First-principles data

Ti2S3 [R-3c], on the lattice of V2S3 by PBEsol => N(E) within ~0.2 eV of E_F 0.677 states/eV per atom
C9H3F2NO2S [C2/c] by rVV10 => volume per atom 11.5 Å³/atom
ZrNbGaC [P3m1], P3m1 order with 33% unlike pairs by r2SCAN+rVV10 => N(E) within ~0.4 eV of E_F 0.328 states/eV per atom, energy per atom referenced to the P-6m2-ordered phase with 33% unlike pairs -1.572 meV atom⁻¹
VRhPtPd [P4mm] by PET-OMat-S (machine-learned potential) => Hill shear modulus 78.98 GPa, Hill Young's modulus E_H 209.5 GPa, elastic constant C11 353.7 GPa, elastic constant C12 101.3 GPa, elastic constant C13 149.2 GPa, elastic constant C33 302.8 GPa
Sc5Mn4Cu [P4/mmm] by PBEsol+SOC => N(E) within ~0.2 eV of E_F 1.318 states/eV per atom, largest atomic spin magnetic moment 2.239 Bohr magnetons, maximum absolute local orbital moment 0.023 Bohr magnetons
CaYLi2In2 [P-3m1] by PET-OMat-S (machine-learned potential) => Hill shear modulus 17.92 GPa, Hill Young's modulus E_H 45.12 GPa, elastic constant C11 67.12 GPa, elastic constant C12 21.87 GPa, elastic constant C13 16.78 GPa, elastic constant C33 43.38 GPa
Cs2Cu2ZrTe4 [C222], -2.25% biaxial strain in the (001) plane by r2SCAN => strain energy per atom 5.951 meV atom⁻¹, mean in-plane normal stress in the tension-positive convention -1.252 GPa
Pb4Sn3Se7 [R3m] by vdW-DF-C09 (remark: doubtful: it includes the strain energy of another functional's geometry) => formation energy per atom -0.59 eV/atom
LiLuCl4 [I4_1/a], -1.2% biaxial strain in the (100) plane by r2SCAN => calculated minimum direct band gap 5.241 eV
Ca2CdPBi [Cmc2_1] by PBEsol (remark: doubtful: the gap is so narrow that the bands may be crossed or inverted) => calculated bandgap 0.03 eV
ZrCd3 [Pm-3m] by PBEsol => incompressibility 90 GPa
AgAuZnSiS4 [I-4] by r2SCAN => electron band mass 0.20 m₀
Ag2HgSiSeTe3 [Cm] by MACE-MPA-0+D3(BJ) (machine-learned potential) => formation energy per atom -0.08 eV/atom
MgPo [F-43m] by r2SCAN => incompressibility 32 GPa
ordered BaNa2SnSe0.5S2.5Te [Cm] by vdW-DF (remark: doubtful) => electron band mass 0.89 m₀
PtPdSe3S [Cm] by HSE06+D3(BJ) (remark: doubtful: the cells may differ in a second way, such as a distortion that only some of them made, so their differences needn't come from the stated change) => calculated bandgap 0.41 eV
Ag3P11 [Cm] by PBEsol => electron band mass 0.46 m₀
ordered ZnS0.25Te0.75 [R3m] by B3LYP => calculated minimum direct band gap 1.725 eV
ordered Sr0.5Ca0.5Se2 [C2/m] by PBEsol => N(E) within ~0.2 eV of E_F 0.422 states/eV per atom, Hill shear modulus 12.69 GPa, Hill Young's modulus E_H 35.01 GPa, isotropic Poisson ratio (VRH) 0.379, longitudinal wave velocity of the polycrystalline aggregate 3.822 km s⁻¹, isotropic aggregate V_S 1.686 km s⁻¹
TiCoNiZn [F-43m] by HSE06 => N(E) within ~0.2 eV of E_F 0.647 states/eV per atom, average Fermi velocity 3.741 10⁵ m/s, elastic constant C11 89.07 GPa, elastic constant C12 233.2 GPa, elastic constant C44 114.5 GPa
Sc4GeTe3 [Pm-3m], +2% biaxial strain in the (001) plane by r2SCAN => N(E) within ~0.2 eV of E_F 0.488 states/eV per atom, strain energy per atom 9.643 meV atom⁻¹, mean in-plane normal stress in the tension-positive convention 3.152 GPa
Co4PtNi4 [I4/mmm], +1.2% uniaxial strain along [100] by PBEsol => N(E) within ~0.2 eV of E_F 0.970 states/eV per atom, electron spin polarization in an energy window around E_F -61.86 %, largest atomic spin magnetic moment 1.683 Bohr magnetons, strain energy per atom 1.400 meV atom⁻¹, σ (uniaxial, tension positive) 3.452 GPa
YUO4 [P4/mmm], +2.4% biaxial strain in the (001) plane, other dimensions held by HSE06 => largest atomic spin magnetic moment 1.015 Bohr magnetons
SeS2 [R-3m] by r2SCAN+D3(BJ) => volumetric mass density 3.720 g/cc, average nearest-neighbor distance 2.511 angstrom, unit cell dimension a 3.533 angstrom, cell parameter along the c axis 17.72 angstrom, ⟨d_NN⟩ (Se site, 6-fold coordination) 2.511 angstrom
Ca3CdO4 [Pmmm] by MACE-MPA-0 (machine-learned potential) => formation energy per atom -2.63 eV/atom
C8H9NSe [P-1], at 1.5 GPa by r2SCAN+D3(BJ) => volume per atom 9.2 Å³/atom
SrAu2Ga2 [Fddd] by optB88-vdW => calculated bandgap 0.00 eV
Li2CdGeSe3Te [Cm] by SOGGA => volume per atom 25.1 Å³/atom
Ag4Au5Cu [P2/m] by optB88-vdW (remark: doubtful: it includes the strain energy of another functional's geometry) => formation energy per atom -0.03 eV/atom
CH4N2Se [P21212] by DD-r2SCANH => calculated bandgap 5.42 eV
Sr4SbPBr2 [P2_1/m] by HSEsol => calculated minimum direct band gap 1.466 eV
LiTlO [Pmmn] by vdW-DF-C09 => electron band mass 0.44 m₀